Calculated properties

* zinc-blende AlAs (F-43m), interstitial C: HSE06 hybrid DFT (remark: a lower state may be missing; this method missed its lab check) highest stable charge q 1 e, lowest stable charge state -2 e
* substitutional N on the O site in amorphous In-Zn-O (In:Zn = 1:5), charge -1, as a nitride ion, with N bonded to Zn at 1.96 Å, Zn at 1.99 Å, In at 2.11 Å, In at 2.14 Å: r2SCAN meta-GGA (remark: a learned potential made the glass) highest harmonic frequency from a partial Hessian of the defect atoms only 650 1/cm, AIM charge q(N) of that atom -1.52 e
* the aqueous equilibrium [Co(OH)2(H2O)4]⁺ ⇌ [Co(OH)3(H2O)3] + H⁺: PBE0-D3(BJ)/SMD//B3LYP-D4 with 12 explicit outer waters (remark: the same calculation in ωB97M-V/SMD missed its lab check; the method's mean absolute error on like measurements is 2.2 log units) pKa value at 25 °C 4.3
* Cs3Cu8Se6 (#12), structure optimized with r2SCAN, axes chosen so that a > c > b: r²SCAN + Boltzmann transport with a constant mean free path (remark: this method missed its lab check; the mean Hall coefficient's sign depends on the scattering that is assumed; the bands' parts of the mean Hall coefficient nearly cancel, so unequal scattering could change even its sign; so anisotropic that a polycrystal's value can lie far from the mean) direction-averaged ordinary low-field Hall coefficient RH at 295 K (negative for electrons) 1.78 ×10⁻¹⁰ m³/C
* surface-bound CH3C on the Ni-terminated (100) plane of delta-phase Ni2Si (unit-cell axes b < a < c), 1.05 nm² surface supercell: optB88-vdW//rev-vdW-DF2 (remark: not checked against measurements; the surface itself rearranges) average formation energy per adsorbate at a coverage of 7.6 nm⁻², relative to gas-phase CH4 and H2 2.40 eV, average formation energy per adsorbate at a coverage of 10.5 nm⁻², relative to gas-phase CH4 and H2 2.78 eV
* transition structure for formation of TiClI3 and TiCl3I via gas-phase ligand exchange of TiI4 with TiCl4, singlet pathway, elementary step 1 of 2: ωB97X-D3(BJ) distance between the Ti and I atoms that become bonded in the reaction 3.17 Å, Mayer bond order of the new Ti–I bond made by the reaction 0.28
* gaseous Si(OH)(OEt)2, name: diethoxo(hydroxo)silicon: ωB97M-V//ωB97X-D3(BJ) Si 3p contribution to the hole orbital after ionisation without geometry relaxation 30 %, O 2p contribution to the hole orbital after ionisation without geometry relaxation 29 %, Si 3s contribution to the hole orbital after ionisation without geometry relaxation 28 %, fraction of the vertically ionized orbital outside the occupied free-atom shells 6 %, r_rms of the orbital vacated on vertical ionisation 1.7 Å
* Li2In (#63), geometry optimized at the r²SCAN level, axis convention c < a < b: r²SCAN + SOC areal ballistic conductance for transport normal to the (111) plane 0.484 ×10¹⁵ S/m²
* hfac ligand loss on Cu(111) (Zn(C2H5)(hfac)* → Zn(C2H5)* + hfac*), hfac: hexafluoroacetylacetonate: rev-vdW-DF2 (remark: this method missed its lab check; the top lies below the separated reactants or products) intrinsic activation energy of the surface step, from the adsorbed reactant 0.24 eV, transition-state energy referenced to the vapour-phase reactant -0.88 eV
* amorphous InGaZnO4 cooled from the melt at 270 K/ps, O atom (bonded to 2 In and 1 Ga; 3.09 Å from the defect) at an O vacancy (charge +2; the missing O was bonded to 2 In and 2 Zn; nearest metals In at 2.2 Å, In at 2.4 Å, Zn at 2.7 Å, Zn at 2.9 Å and Zn at 3.1 Å): HSE06 on r²SCAN geometries (remark: such values missed their lab check; a learned potential made the glass) ¹⁷O quadrupolar coupling constant C_Q 5.83 MHz
* the reaction Ru(chd)(CO)* → Ru(CO)* + chd* on Ru(10-11), chd: 1,3-cyclohexadiene: r²SCAN+rVV10//rev-vdW-DF2 (remark: this method puts whole depositions too far uphill) energy of reaction with all species adsorbed separately 0.02 eV
* amorphous-phase W72Si18N10, quenched from the melt: r²SCAN on PBEsol geometries (remark: a learned potential made the glass) approx. PDOS_W(EF)/ΣPDOS(EF) 96 %, approx. PDOS_Si(EF)/ΣPDOS(EF) 2 %, approx. PDOS_N(EF)/ΣPDOS(EF) 2 %
* TaN (#189), H_i diffusion, highest saddle point on the [001] migration path, H adjacent to 1 N: r2SCAN meta-GGA lower vibrational energy ħω of H perpendicular to the migration path (host atoms fixed) 116 meV, ħω of H (stiffer of two modes perpendicular to the path, fixed host) 309 meV
* otherwise H-covered Si(110), reaction AsH3(g) → AsH2* + H* (dissociative adsorption) at two bonded surface atoms (bare Si and bare Si), 1.25 nm² cell: r²SCAN+rVV10 (remark: not checked against measurements) adsorption energy prior to reaction, negative for binding -0.83 eV, reaction energy with the separated reactants as the zero of energy, to the product -2.57 eV
* Ir (Fm-3m), free-standing 0.68 nm thick (110) film, 5 atomic layers, 300 K, current along [001]: PBEsol + non-self-consistent spin-orbit coupling on rescaled r²SCAN geometries (remark: not checked against measurements; functionals differ widely on its moments) G_ball/W (ΔEF = -0.2 eV) 9.19 G₀/nm, G_ball/W (ΔEF = -0.1 eV) 9.29 G₀/nm, G_ball/W (ΔEF = +0.1 eV) 10.0 G₀/nm, G_ball/W (ΔEF = +0.2 eV) 9.53 G₀/nm
* bond cleavage in isolated Mo(NH2)4⁻ giving Mo(NH2)3 + NH2⁻: ωB97M-V//ωB97X-D3(BJ) (remark: not checked against measurements; a ground state's spin is unsure) ΔE of dissociation at 0 K 2.45 eV
* methylated amorphous SiO2 (a model of SiOCH), with 2.8 Si-CH3 and 1.4 OH per nm², reaction O-H* + Si(OH)(OtBu)3 → O-Si(OtBu)3* + H2O (Si(OH)(OtBu)3 = tris(tert-butoxy)(hydroxy)silane), 1.45 nm² cell: HSE06-D3(BJ)//r²SCAN+rVV10 (remark: r2SCAN+rVV10 missed its lab check on barriers; one patch of a glass that a learned potential made; the slab may have a lower form) activation energy from the adsorbed state 1.73 eV, ETS relative to the separated reactants 0.54 eV
* amorphous In-Ga-Zn oxide (In:Ga:Zn = 2:1:2), In atom (neighbours O at 2.10, 2.11, 2.12, 2.16 and 2.32 Å; nearest metal Zn at 3.07 Å), defect-free, quenched sample 1: HSE06 ΔSCF on r²SCAN geometries (remark: not checked against measurements; a learned potential made the glass) ΔEB(In 3d) with respect to the pristine-film In average -0.24 eV
* Ti3AlC2 (#194): TASK (remark: not checked against measurements) areal ballistic conductance for transport normal to the (0001) plane 0.166 ×10¹⁵ S/m², areal ballistic conductance for transport normal to the (10-10) plane 0.448 ×10¹⁵ S/m², areal ballistic conductance for transport normal to the (11-20) plane 0.434 ×10¹⁵ S/m², areal ballistic conductance for transport normal to the (10-11) plane 0.445 ×10¹⁵ S/m², ⟨G/A⟩ in the ballistic limit, averaged over all plane normals 0.369 ×10¹⁵ S/m²
* amorphous phase of In-Ga-Zn-O with 4:1:1 cation stoichiometry, O atom (of those within 4 Å) whose 1s level changes most at an O vacancy (charge 0): HSE06 ΔSCF on r²SCAN geometries (remark: not checked against measurements; a learned potential made the glass; some sites may ionize in a larger cell; some sites aren't minima in HSE06; some sites include a lasting rearrangement of the glass) O 1s core-level shift (CLS) averaged over 12 sites and referenced to the mean O binding energy in the defect-free film 0.09 eV, Eb(O 1s, lowest of 12 sites) − Eb(O 1s, defect-free film mean) -0.84 eV, Eb(O 1s, highest of 12 sites) − Eb(O 1s, defect-free film mean) 0.83 eV, 1-standard-deviation spread of the O 1s XPS chemical shift over 12 sites 0.42 eV
* aqueous oxidation of the Si-Si bond of SiH-Si under the dimer of a nine-atom cage cut from Si(100) and capped with H (a cluster model of silicon) by peracetic acid, single-step oxidation in 1 M etchant, 3 extra water molecules treated explicitly: ωB97M-V/SMD//B3LYP-D4 (remark: this method missed its lab check; the change with temperature is unreliable) Δ‡G at 80 °C (greatest increase from the reactants or any preceding local minimum) 124.0 kJ/mol, lg(k/s⁻¹) per bond from Eyring theory at 80 °C and c(etchant) = 1 mol/L -5.5
* amorphous phase of In-Ga-Zn-O with 2:1:1 cation stoichiometry, O atom (bonded to 1 In, 2 Ga and 1 Zn; 2.78 Å from the defect) at an O vacancy (charge 0; the missing O was bonded to 2 Ga and 1 Zn; nearest metals Zn at 1.5 Å, Ga at 1.6 Å, Ga at 2.3 Å, Ga at 2.5 Å and Ga at 3.4 Å): r2SCAN meta-GGA (remark: not checked against measurements; a learned potential made the glass; with the core hole its sign may differ) O 1s binding energy shift without final-state effects, relative to the O average in the defect-free film 0.78 eV, initial-state O 1s core-level shift (CLS) from the same atom's binding energy in the pristine structure 0.17 eV
* scandium-doped wurtzite AlN (41.7% of cation sites), (0001) film, biaxial strain ε = -3%, one Al28Sc20N48 quasirandom cell, no domain walls: r²SCAN+rVV10 (remark: not checked against measurements) d33,f (clamped film, out-of-plane) 6.32 pm/V
* the aqueous cleavage of the Si-O bond of Si(OH)2F-OSiH3 (a cluster model of SiO2) by acid hydrolysis with H3O⁺, 4 further explicit waters, etchant at 1 mol/L, associative path: PBE0-D3(BJ)/SMD//B3LYP-D4 (remark: this method missed its lab check; probably too high, as the hydronium must stay beside the bond) Δ‡G at 25 °C (greatest increase from the reactants or any preceding local minimum) 68.7 kJ/mol, lg(k/s⁻¹) per bond from Eyring theory at 25 °C and c(etchant) = 1 mol/L 0.8
* bare Co(0001) surface, surface Co atom (bonded to H and 9 Co; level with the adsorbate-free surface's top heavy atom; one of 4 alike) beside reacted CoCp2 (split into C10H8Co (on Co) and 2 × H (on Co)), adsorbed at an areal density of 1.19/nm²: PBEsol ΔSCF on r²SCAN+rVV10 geometries (remark: its lab check passed, but had no case like this; other products may be lower; about the mean of a spin-split line) Co 2p3/2 core-level shift with respect to the substrate line -0.15 eV
* adsorbed NH3 on the Si-terminated (011) surface of MnP-type RhSi (axis convention b < a < c): detailed balance with unit sticking on r²SCAN+rVV10//rev-vdW-DF2 (remark: the same calculation in rev-vdW-DF2 missed its lab check on binding energies) log10 of the desorption rate constant in s⁻¹ at 200 °C 2.6, log10 of the desorption rate constant in s⁻¹ at 300 °C 4.8, log10 of the desorption rate constant in s⁻¹ at 400 °C 6.3
* gas-phase dissociative electron attachment e⁻ + GeCpMe3 → GeCpMe2⁻ (rearranged) + CH3: r²SCAN-D4//ωB97X-D3(BJ) (remark: not checked against measurements) 0 K thermochemical limit for the reaction 1.43 eV
* clean CoSi2(111) surface with Si–Co–Si trilayer termination, surface Co atom (bonded to 7 Si, and to S of the adsorbate; 0.5 Å below the adsorbate-free surface's top heavy atom) beside reacted H2S (split into SH (on Co and Si) and H (on Co)), adsorbed at an areal density of 0.91/nm²: r²SCAN ΔSCF on r²SCAN+rVV10 geometries (remark: its lab check passed, but had no case like this; its calibration, in a metal, may not carry over; other products may be lower) Co 2p3/2 binding energy (referenced to the Fermi level, calibrated to one measured line) 778.37 eV
* amorphous InZnO_x (In/Zn = 2/1), In atom (bonded to 5 O; 2.07 Å from the defect) at an O vacancy (charge +2; the missing O was bonded to 3 In and 1 Zn; nearest metals In at 2.1 Å, In at 2.2 Å, Zn at 2.3 Å, In at 2.7 Å and Zn at 3.2 Å): r2SCAN meta-GGA (remark: not checked against measurements; a learned potential made the glass; includes a lasting rearrangement of the glass; without the cell's charged background, about 0.2 eV higher per unit of positive charge; with the core hole its sign may differ) In 1s binding energy shift without final-state effects, relative to the In average in the defect-free film 0.31 eV, initial-state In 1s core-level shift (CLS) from the same atom's binding energy in the pristine structure 0.37 eV
* intermediate of the gas-phase reaction Al(CH3CH(CH3)O)(CH3)2 + Si(NH2)4 → Al(CH3)2(NH2) + Si(NH2)3(OCH(CH3)2), singlet, with both the old and the new bonds; second reactant: a molecular model of an amino group; surface modeled: silicon nitride: ωB97X-D3(BJ) distance between the Si and O atoms that become bonded in the reaction 1.80 Å, Mayer bond order of the new Si–O bond made by the reaction 0.67
* BN (#216), point defect Ta_B, [defect] = 1×10²⁰ cm⁻³, q = +2, ignoring scattering from mobile carriers: HSE06 (partly with r²SCAN force constants) + T-matrix and Boltzmann transport (remark: the same calculation in r2SCAN missed its lab check on dopants that give free carriers; the defect's scattering is probably a little low; from a small supercell, whose images affect the defect strongly) 300 K lattice thermal conductivity with phonon MFPs boundary-limited to 20 nm 55.2 W m-1 K-1, 300 K lattice thermal conductivity with phonon MFPs boundary-limited to 100 nm 127 W m-1 K-1, 300 K lattice thermal conductivity with phonon MFPs boundary-limited to 1000 nm 198 W m-1 K-1
* lutetium-doped tetragonal HfO2 (space group P42/nmc) with Lu on 12.5% of its cation sites and compensating vacancies on 3.12% of its O sites, fully relaxed Hf28Lu4O62 supercell, one special quasi-random structure: HSE06 hybrid DFT (remark: not checked against measurements; the tetragonal cell is distorted, and is tetragonal only on average) mean electronic dielectric constant 4.33